| Crystal | Symmetry | Case | Theory | Remark | Phonon mean free path Λ corresponding to a normalized cumulative thermal conductivity of 50% [nm] |
|---|---|---|---|---|---|
| ZnInGaO4 | R3m | Ti on In's site, ordered model, charge +1, no free-carrier scattering, 1e20 defects/cm³, 300 K, relaxation-time approximation | HSE06 (partly with r2SCAN force constants) + T-matrix and Boltzmann transport | the same calculation in r2SCAN missed its lab check on dopants that give free carriers; the defect's scattering is probably a little low; the real, disordered material conducts heat much less well | 190 |